* Ta48Ti12N40 in the amorphous state, generated by melt quenching: PBEsol (remark: one sample is partly crystalline; a learned potential made the glass) smallest distance between two titanium atoms 2.59 angstrom, shortest Ti–N distance 1.89 angstrom, shortest Ti–Ta distance 2.47 angstrom, smallest distance between two nitrogen atoms 2.49 angstrom, shortest N–Ta distance 1.97 angstrom, smallest distance between two tantalum atoms 2.65 angstrom